Simulation summary

With PBEsol, we obtain for La2PbSnO6 (R-3) a Δn (n_e − n_o) of -0.193. Calculations on MnCo (Pmma) (at 4 GPa) with PET-OMAD-S (machine-learned potential) yield a frequency of the lowest Γ-point optical mode (negative values denote imaginary frequencies) of 169.7 cm-1.